First-principles data

formula & system & theory & remark & ΔE_B(Ga 2p3/2) relative to the substrate line [eV] & Ga 2p3/2 initial-state shift vs. the substrate line [eV] & Ga 2p3/2 final-state shift vs. the substrate line [eV] \\
\hline
amorphous InGaZnO4 surface with OH at an areal density of 6.9 nm⁻² & surface Ga atom (bonded to 4 O, and to N of the adsorbate; 0.6 Å below the adsorbate-free surface's top heavy atom) beside intact adsorbed Ta(NMe2)5, at a coverage of 0.86/nm² & r²SCAN ΔSCF on r²SCAN+rVV10 geometries & its lab check passed, but had no case like this; one small patch, and a learned potential made the glass; the surface is metastable, as it has a lower form; at best metastable, as a reacted form is lower & 0.13 & -0.04 & 0.17 \\